Simulation summary

When a (010)-oriented TiNbMo2 surface [Imm2] (8.8 Å thick layer) is calculated with r2SCAN+rVV10, the density of states within about 0.2 eV of the Fermi level is 1.002 states/eV per atom.
We ran PBEsol on a thin (110)-oriented layer of CoCuAl2 (~10 Å thick, outermost Al replaced by Ni) and found that its density of states within about 0.2 eV of the Fermi level is 0.866 states/eV per atom, its spin polarisation near the Fermi level is -41.50 % and its largest spin moment on one atom is 1.451 μB.
When SbVSe4 [P2/m] is calculated with LDA (remark: doubtful: the cell's symmetry or starting geometry may have kept it from a lower structure), the density of states within about 0.2 eV of the Fermi level is 0.521 states/eV per atom, the spin polarisation near the Fermi level is 29.91 % and the largest spin moment on one atom is 0.312 μB.
We ran PBE on a (010)-oriented ordered Zr0.5Ti0.5Si2 surface [Amm2] (5.4 Å thick layer) and found that its density of states within about 0.2 eV of the Fermi level is 0.793 states/eV per atom.
When a (100)-oriented TaZrCu surface [I4mm] (4.3 Å thick layer) is calculated with PBEsol, the density of states within about 0.2 eV of the Fermi level is 1.325 states/eV per atom.
We ran PBE on the (100) surface of HfCoNiSi2 [I-4m2] (5.6 Å film) and found that its density of states within about 0.2 eV of the Fermi level is 0.994 states/eV per atom.
We ran PBEsol on a (010)-oriented Sc2Pt3Si2 surface [Pbam] (8.7 Å thick layer) and found that its density of states within about 0.2 eV of the Fermi level is 0.499 states/eV per atom.
When an isolated sheet of NbSeTe [P63mc] (4 monolayers) is calculated with LDA, the density of states within about 0.2 eV of the Fermi level is 1.024 states/eV per atom.
We ran PBEsol on a (001)-oriented CrB-type NbB surface [Cmcm] (6.3 Å thick layer) and found that its density of states within about 0.2 eV of the Fermi level is 0.344 states/eV per atom.
When a thin (001)-oriented layer of Fe4Ni (~7 Å thick, outermost Fe replaced by W) is calculated with r²SCAN, the density of states within about 0.2 eV of the Fermi level is 1.123 states/eV per atom, the spin polarisation near the Fermi level is -26.36 % and the largest spin moment on one atom is 2.549 μB.
We ran PBEsol on a (11-20)-oriented RhCo surface [R-3m] (7.8 Å thick layer) and found that its density of states within about 0.2 eV of the Fermi level is 1.525 states/eV per atom, its spin polarisation near the Fermi level is -21.03 % and its largest spin moment on one atom is 1.903 μB.
We ran PBEsol on a (110)-oriented B2 VMn surface (4.1 Å thick layer) (remark: doubtful) and found that its density of states within about 0.2 eV of the Fermi level is 1.400 states/eV per atom.
We ran BLYP on a (100)-oriented ordered W0.2Mo0.8 surface [C2/m] (12.9 Å thick layer) and found that its density of states within about 0.2 eV of the Fermi level is 0.741 states/eV per atom.
We ran PBE on the (110) surface of RuRhGa2 [Fm-3m] (10.6 Å film) and found that its density of states within about 0.2 eV of the Fermi level is 0.460 states/eV per atom.
When a (110)-oriented fluorite-type ScH2 surface [Fm-3m] (5.0 Å thick layer) is calculated with LDA, the density of states within about 0.2 eV of the Fermi level is 0.441 states/eV per atom.
When Hf2TiSe6 [C2/m] is calculated with PBE+D3(BJ) (remark: doubtful), the density of states within about 0.2 eV of the Fermi level is 0.160 states/eV per atom.
When the (110) surface of MnAu2Al [Fm-3m] (9.0 Å film) is calculated with LDA (VWN), the density of states within about 0.2 eV of the Fermi level is 0.496 states/eV per atom, the spin polarisation near the Fermi level is -29.16 % and the largest spin moment on one atom is 4.021 μB.
When the (11-20) surface of Re3N [P-6m2] (5.6 Å film) is calculated with PBEsol, the density of states within about 0.2 eV of the Fermi level is 0.628 states/eV per atom.
When a (100)-oriented TiNbO4 surface [Cmmm] (16.6 Å thick layer) is calculated with r²SCAN, the density of states within about 0.2 eV of the Fermi level is 0.473 states/eV per atom.
We ran revPBE on a thin (001)-oriented layer of RuPt4 (~14 Å thick ({110} of the parent cubic lattice)) and found that its density of states within about 0.2 eV of the Fermi level is 1.114 states/eV per atom.
When the (100) surface of Co2NiSi6 [I4/mmm] (7.5 Å film) is calculated with PBE, the density of states within about 0.2 eV of the Fermi level is 0.528 states/eV per atom.
When a (11-20)-oriented ordered W0.5Mo0.5N surface [P3m1] (4.4 Å thick layer) is calculated with PBEsol, the density of states within about 0.2 eV of the Fermi level is 0.427 states/eV per atom.
We ran PBE on the (111) surface of L12 MnPt3 [Pm-3m] (9.1 Å film) and found that its density of states within about 0.2 eV of the Fermi level is 0.987 states/eV per atom, its spin polarisation near the Fermi level is -1.25 % and its largest spin moment on one atom is 4.016 μB.
We ran PBE on a (110)-oriented Na2CdPb surface [F-43m] (10.6 Å thick layer) (remark: doubtful) and found that its density of states within about 0.2 eV of the Fermi level is 0.214 states/eV per atom.
We ran PBEsol on a (110)-oriented TiNbCN surface [P4/mmm] (4.3 Å thick layer) and found that its density of states within about 0.2 eV of the Fermi level is 0.408 states/eV per atom.
When an isolated sheet of FeS [P4/nmm] (1 layer thick) is calculated with LDA, the density of states within about 0.2 eV of the Fermi level is 0.519 states/eV per atom.
When a (11-20)-oriented NiCuAl surface [P3m1] (8.0 Å thick layer) is calculated with r²SCAN, the density of states within about 0.2 eV of the Fermi level is 0.580 states/eV per atom.
When a (100)-oriented ordered TiSi0.5Ge1.5 surface [C2] (4.3 Å thick layer) is calculated with PBE, the density of states within about 0.2 eV of the Fermi level is 0.803 states/eV per atom.
When a thin (111)-oriented layer of LuGa3 (~10 Å thick, outermost Ga replaced by Al) is calculated with PBE (remark: doubtful), the density of states within about 0.2 eV of the Fermi level is 0.428 states/eV per atom.
We ran r²SCAN on a (10-10)-oriented Mg2Sc surface [P63/mmc] (5.5 Å thick layer) and found that its density of states within about 0.2 eV of the Fermi level is 1.272 states/eV per atom.
We ran PBEsol on a (110)-oriented ordered Hf0.5Zr0.5C surface [P4/mmm] (9.3 Å thick layer) and found that its density of states within about 0.2 eV of the Fermi level is 0.184 states/eV per atom.
When a (110)-oriented CrFeNiCu surface [P4mm] (3.4 Å thick layer) is calculated with PBEsol, the density of states within about 0.2 eV of the Fermi level is 1.133 states/eV per atom, the spin polarisation near the Fermi level is -45.23 % and the largest spin moment on one atom is 2.795 μB.